CaMg14Zr (P-6m2), neutral calcium-on-magnesium antisite defect (next to 2 Ca and 10 Mg), 32-atom cell by LDA → electronic DOS in a window of about ±0.4 eV centered on the Fermi energy 0.578 states/eV per atom
Ga2S2Te (Cc), (010) surface, 10.4 Å film by GGA-PBEsol → VBM depth below vacuum 5.4 eV
Cu3Pt3Ti2 (R32), (10-10) facet, 10.1 Å film by HSE06 → theoretical Eg 0.0 eV
B6HfSc2 (P6/mmm), neutral interstitial carbon, 27-atom cell by r2SCAN+SOC → electronic DOS in a window of about ±0.4 eV centered on the Fermi energy 0.200 states/eV per atom
Cd4Se7TeZn4 (P3m1) by LDA (remark: doubtful: it includes the strain energy of another functional's geometry) → heat of formation -0.5 eV per atom
Pd8Rh (I4/mmm), (110) facet, 5.8 Å film by vdW-DF2 (remark: doubtful: it includes the strain energy of another functional's geometry) → surface energy γ 1.0 J m⁻²
Mo2NbV (Fm-3m), neutral vanadium-on-niobium antisite defect, 32-atom cell by r²SCAN → mean outward relaxation of the nearest neighbours around the defect -0.038 Å, maximum host-atom displacement 0.038 Å
Al2Fe3Si (P-3m1), ruthenium-on-iron substitution (8-fold site), 1 in 27 by GGA-PBEsol → electronic DOS in a window of about ±0.4 eV centered on the Fermi energy 0.903 states/eV per atom, degree of spin polarisation around EF -29.26 %, total magnetization of the cell 8.266 μB, highest spin moment of any atom 0.451 μB